DFT results

| crystal | space group | system | theory | remark | result |
|---|---|---|---|---|---|
| orthorhombic intermetallic Y$_{2}$LuAu$_{5}$ | #38 | - | PET-OMAD-S (machine-learned potential) | - | bulk modulus 99 GPa |
| trigonal Pt$_{3}$S$_{2}$Se$_{2}$Te$_{2}$ | #156 | nitrogen-for-selenium substitution (site 1 of 2), 1 of 8 replaced | PET-MAD-S 1.6 (machine-learned potential) | doubtful: it includes the strain energy of another functional's geometry | substitution energy 3.67 eV |
| orthorhombic dihafnium nitride | #58 | (010)-oriented surface, 8.2 Å thick | r2SCAN | - | work function 3.64 eV |
| monoclinic La$_{3}$NTe$_{3}$ | #12 | oxygen-for-nitrogen substitution, 1 of 4 replaced | PBEsol | - | substitution energy -2.62 eV |
| triclinic HfAt$_{4}$ | #2 | bismuth-for-hafnium substitution, 1 of 6 replaced | PET-MAD-S 1.6+D3(BJ) (machine-learned potential) | - | substitution energy 2.35 eV |
| monoclinic Bi$_{3}$Sb$_{2}$Se | #12 | - | PBEsol+D3 | - | density of states within about 0.4 eV of the Fermi level 0.496 states/eV per atom |
| orthorhombic Hf$_{2}$PtSi$_{3}$ (hafnium platinum silicide) | #69 | - | HSE06 | - | calculated band gap 0.00 eV |
| monoclinic Pb$_{5}$CdS$_{6}$ (lead cadmium sulfide) | #12 | (010)-oriented surface, 12.3 Å thick | r2SCAN | - | ionization energy 4.77 eV |
| monoclinic Au$_{2}$Ag$_{2}$As$_{3}$PO$_{8}$ | #6 | - | rev-vdW-DF2 | - | volume 15.3 Å³ per atom |
| orthorhombic Cd$_{6}$S$_{5}$Se | #21 | - | PBEsol | - | calculated widest gap near the Fermi level 0.901 eV; calculated gap between filled and empty levels 0.901 eV |
| monoclinic Sc$_{4}$SbBi$_{3}$ | #13 | (110)-oriented surface, 10.6 Å thick | LDA | - | work function 4.45 eV |
| orthorhombic cesium aluminum chloride | #62 | tellurium-for-chlorine substitution (site 1 of 3), 1 of 32 replaced | PBEsol+D3(BJ) | doubtful: it includes the strain energy of another functional's geometry | substitution energy 3.87 eV |
| Mg8Rh2Au | C2/m | - | LDA | - | density of states within about 0.4 eV of the Fermi level 0.352 states/eV per atom |
| MnFe3Ni8 | F222 | Mo substituting for Fe (next to 12 Ni), 1 in 9 | r2SCAN | - | density of states within about 0.4 eV of the Fermi level 0.704 states/eV per atom; spin polarisation near the Fermi level -49.77 %; net spin moment of the cell 49.86 μB; largest spin moment on one atom 3.605 μB |
| monoclinic intermetallic YNiZn$_{3}$ | #11 | (001)-oriented surface, 13.0 Å thick | r2SCAN+rVV10 | - | work function 3.48 eV |
| cubic SrLa$_{2}$O$_{4}$ (strontium lanthanum oxide) | #227 | - | vdW-DF2 | - | calculated widest gap near the Fermi level 3.770 eV; calculated gap between filled and empty levels 3.770 eV |
| CdO | Fm-3m | Er substituting for Cd, 1 in 16 | SevenNet-l3i5 (machine-learned potential) | - | substitution energy -5.69 eV |
| monoclinic GaIn$_{7}$As$_{4}$Sb$_{4}$ | #6 | tellurium-for-arsenic substitution (site 4 of 4), 1 of 8 replaced | LDA | doubtful: it includes the strain energy of another functional's geometry | substitution energy 0.00 eV |
| trigonal Hf$_{4}$S$_{4}$SeTe$_{3}$ | #156 | oxygen-for-sulfur substitution (site 2 of 4), 1 of 12 replaced | HSE06+D3(BJ) | - | density of states within about 0.4 eV of the Fermi level 0.161 states/eV per atom |
| trigonal manganese(II) fluorosulfate | #147 | - | LDA+U | without LO-TO splitting | highest zone-center phonon 1212 cm⁻¹ |
| SrMg2Zn2 | I4/mmm | - | HSE06 | - | density of states within about 0.4 eV of the Fermi level 0.506 states/eV per atom |
| monoclinic Sc$_{2}$Hf$_{2}$N$_{3}$ (scandium hafnium nitride) | #12 | - | PBEsol | - | lowest optical phonon at the zone centre (negative if imaginary) 137.9 cm⁻¹ |
| tetragonal intermetallic Ti$_{3}$CuPt$_{2}$ | #123 | - | vdW-DF3-opt1 | - | density of states within about 0.4 eV of the Fermi level 1.109 states/eV per atom |
| Cu$_{2}$ZrS$_{3}$ (copper zirconium sulfide) | - | neutral copper-on-sulfur antisite defect (next to 3 Cu and 1 Zr) in a sheet, calculated in a cell of 36 atoms | LDA | doubtful | net spin moment of the cell 0.000 μB; largest spin moment on one atom 0.000 μB |